{"formula": "Ca3SbBO3", "sg": "P63/mmc", "xc": "HSE", "calculated smallest valence-to-conduction band separation at the same k-point [eV]": 3.22}
{"formula": "NiFe3MoO8", "sg": "Cm", "xc": "r²SCAN+U", "volume [Å³ per atom]": 11.6}
{"formula": "CsAg2F5", "sg": "C2/c", "xc": "r²SCAN", "E_f [eV atom⁻¹]": -1.77}
{"formula": "ZrTlB", "sg": "P63/mmc", "xc": "r²SCAN", "magnetic moment [μB per atom]": 0.00}